Simulation summary

unmodified aluminum (111), ordered monolayer of the carboxylic acid C7H6O2 (R-COOH → RCOO* + ½ H2, R = phenyl), 4.84 molecules per square nanometre, with 2 in the computational cell by rev-vdW-DF2 (remark: not checked against measurements) → surface work function prior to functionalisation 4.24 eV